* Sr15CaCu32O32 in P-4m2: B3LYP E_form -1.62 eV atom⁻¹
* MgRh3Be in Pm-3m: r²SCAN+rVV10 B0 159 GPa
* Cs2NdYTe4 in P2/m: DFT (r2SCAN) density ρ 5.11 g/cc, ΔE vs. competing phases 3 meV atom⁻¹
* SmZrO2N in Pmn2_1, (010) surface: the study of adsorption in HSE06 (starting from r²SCAN's structures) adsorption energy E_ads of CO calculated with the HSE06 hybrid functional -0.33 eV
* SrCaMg4N4 in C2/m: hybrid DFT (HSE06) E_form -0.75 eV atom⁻¹
* Na4Pt5H2 in P4/mnc: r²SCAN+rVV10 B0 86 GPa
* Ba2Ir in P6_3/mmc, (10-11) surface: r²SCAN+rVV10 (remark: perhaps lowered by a distortion) surface energy σ 0.25 J m-2
* Mg5In2Ga4O8(PO4)4 in C2/m: DFT (r2SCAN) density ρ 4.58 g/cc, ΔE vs. competing phases 38 meV atom⁻¹, E_coh per atom 5.20 eV atom⁻¹
* Ni3Pt2 in P4mm, (001) surface, slab: large: DFT (r2SCAN) ΔE_H2O* (r2SCAN) -0.46 eV, ΔE_NH3* (r2SCAN) -0.92 eV, adsorption energy of H2O relative to that of NH3 at the r²SCAN level 0.46 eV
* PtMo2O8 in P2/c, N on O's site: r²SCAN+rVV10, against HSE06's band edges (remark: relaxed again to an a axis 9% shorter than its try's) donor level below the CBM 1.52 eV, EA − EV 1.44 eV, deepest defect transition level, from the nearer of the VBM and CBM 0.98 eV, acceptor-related photoluminescence band maximum ħω_max 0.77 eV, classical barrier for nonradiative carrier capture 0.22 eV
* Ba2CaLaRu2Ta2O12 in P42/nnm: DFT (r2SCAN) E_form -2.78 eV atom⁻¹
* BiZr31O64 in Cm: DFT (r2SCAN) density ρ 6.17 g/cc, ΔE vs. competing phases 33 meV atom⁻¹, E_coh per atom 7.38 eV atom⁻¹